DFT results

formula, symmetry, case, functional, result
CH4S6, "R3, no. 146", P_S center, "r2SCAN+rVV10, against HSE06's band edges", "defect's donor level, below the conduction-band bottom 2.32 eV; defect's acceptor level, above the valence-band top 2.04 eV; defect's deepest level, from the nearer band edge 0.68 eV; peak energy of the acceptor's emission 1.76 eV; defect's classical barrier to capture 2.83 eV"
LiGeO2F, "P2_1/m, no. 11", -, r2SCAN+rVV10, energy above competing phases 47 meV/atom
Ta5W17Ge2, "P4mm, no. 99", -, DFT (r2SCAN), energy of formation 0.02 eV/atom
RbNaCu2Te2, "P-3m1, no. 164", -, DFT (r2SCAN), bulk modulus 34 GPa
scheelite ZrGeO4, -, -, DFT (r2SCAN), shear modulus 98 GPa; Young's modulus 257 GPa
Zn4WN4Te, "I-4, no. 82", -, a fit to the RPA's screening (on r2SCAN's bands), inverse range of the screening 1.36 Å⁻¹
NaHf2N3, "P6_3/mmc, no. 194", -, hybrid DFT (HSE06), calculated band gap 2.94 eV
Sr2Mg2Sb2Te, "R-3m, no. 166", -, r2SCAN+rVV10, volume 32.0 Å³/atom
Tc5Ge3, "I4/mcm, no. 140", -, DFT (r2SCAN), energy of formation -0.03 eV/atom
Cs2Hg2I4Br2·H2O, "Pc, no. 7", -, r2SCAN+rVV10, energy of the cheapest swap of two unlike atoms 1.12 eV
La3AsSe3, R3c, -, r2SCAN+rVV10, shear modulus 39 GPa; Young's modulus 98 GPa
YThSi2, C2/c, -, DFT (r2SCAN), energy of formation -0.77 eV/atom
LuAg6ScSb4S12, "R3, no. 146", -, r2SCAN+rVV10, density 4.75 g/cm³; energy above competing phases 70 meV/atom; cohesive energy 3.76 eV/atom
LiMnAl2, "P4/mmm, no. 123", -, DFT (r2SCAN), bulk modulus 53 GPa
Na2NiGa6Al20O41, "C2/m, no. 12", He_i center, DFT (r2SCAN), binding energy of one added He atom -0.35 eV; volume that one added He atom takes up -0.2 Å³; change of the cell's net moment with one He atom added 0.00 μB
Er20Ru5RhPt54, "I4, no. 79", -, DFT (r2SCAN), energy of formation -1.04 eV/atom